Simulation summary

GGA-PBEsol gives a (001)-oriented Mg4VO5 surface (space group I4/m) (6.4 Å slab) (remark: not the ground state) a surface energy of 1.05 J/m2.
HSE predicts that a (11-20)-oriented HfZrN2 surface (space group P63/mmc) (4.8 Å slab) (remark: doubtful: it includes the strain energy of another functional's geometry) has a surface energy of 2.71 J/m2.
r2SCAN+rVV10 predicts that a (100)-oriented PtNi3 surface (space group I4/mmm) (5.4 Å slab) (remark: doubtful: it includes the strain energy of another functional's geometry) has a surface energy of 2.76 J/m2.
GGA-PBEsol gives a (10-11)-oriented BaCa2P2 surface (space group P-3m1) (14.5 Å slab) a surface energy of 0.50 J/m2.
SG4 gives a (0001)-oriented CaMg3Cu3 surface (space group P63/m) (4.2 Å slab) (remark: doubtful: it includes the strain energy of another functional's geometry) a surface energy of 0.95 J/m2.
MACE-MPA-0 (machine-learned potential) predicts that a (010)-oriented BaAgSbSe3 surface (space group P21/m) (8.5 Å slab) has a surface energy of 0.32 J/m2.
r²SCAN gives the (101) surface of Hf4TiZn5 (space group P4/mmm) (9.5 Å film) a surface energy of 2.19 J/m2.
DFT-LDA gives a (101)-oriented TiNi4Al5 surface (space group P4/mmm) (11.2 Å slab) (remark: doubtful: it includes the strain energy of another functional's geometry) a surface energy of 2.54 J/m2.
HSE predicts that a (110)-oriented Ti4TaRu5 surface (space group P4/mmm) (4.3 Å slab) (remark: doubtful: it includes the strain energy of another functional's geometry) has a surface energy of 2.68 J/m2.
HSE12 gives a (001)-oriented LuSn2 surface (space group Cmcm) (10.6 Å slab) (remark: doubtful: it includes the strain energy of another functional's geometry) a surface energy of 1.00 J/m2.
GGA-PBEsol predicts that a (110)-oriented Ta4Ir surface (space group I4/m) (10.1 Å slab) has a surface energy of 3.55 J/m2.
GGA-PBEsol gives a (001)-oriented SrReO3 surface (space group C2/m) (12.5 Å slab) a surface energy of 1.14 J/m2.
HISS gives the (110) surface of Ir3PtAl4 (space group P4/mmm) (10.3 Å film) (remark: doubtful: it includes the strain energy of another functional's geometry) a surface energy of 2.44 J/m2.
rMS-RPBEl gives a (110)-oriented VPt4 surface (space group I4/m) (8.7 Å slab) (remark: doubtful: it includes the strain energy of another functional's geometry) a surface energy of 2.32 J/m2.
HSE predicts that a (010)-oriented Y4CoPd surface (space group C2/c) (13.1 Å slab) (remark: doubtful: it includes the strain energy of another functional's geometry) has a surface energy of 0.82 J/m2.
r2SCAN+D3(BJ) predicts that a (100)-oriented B5As3Sb2 surface (space group C2) (11.7 Å slab) has a surface energy of 1.92 J/m2.
SevenNet-l3i5 (machine-learned potential) predicts that a (110)-oriented Ta2Mo surface (space group I4/mmm) (9.1 Å slab) has a surface energy of 2.10 J/m2.
GGA-PBEsol gives a (100)-oriented BaPt2Ga2 surface (space group P4/nmm) (8.9 Å slab) a surface energy of 0.86 J/m2.
GGA-PBEsol gives a (110)-oriented MnAu2Ga surface (space group Fm-3m) (6.7 Å slab) a surface energy of 1.00 J/m2.
MACE-MPA-0 (machine-learned potential) predicts that a (110)-oriented PdNiZnIn surface (space group F-43m) (10.9 Å slab) has a surface energy of 0.91 J/m2.
HSE predicts that a (100)-oriented CaMnRuGe2 surface (space group I-4m2) (6.0 Å slab) (remark: doubtful: it includes the strain energy of another functional's geometry) has a surface energy of 1.43 J/m2.
r2SCAN+D3(BJ) gives a (010)-oriented strontium zirconium selenide surface (space group Pnma) (3.9 Å slab) (remark: doubtful: it includes the strain energy of another functional's geometry) a surface energy of 0.50 J/m2.
MACE-MPA-0 (machine-learned potential) gives a (110)-oriented Ta2Nb5 surface (space group I4/mmm) (9.3 Å slab) a surface energy of 2.08 J/m2.
optB88-vdW gives the (110) surface of Ti4CN3 (space group P2/c) (7.6 Å film) (remark: doubtful: it includes the strain energy of another functional's geometry) a surface energy of 2.44 J/m2.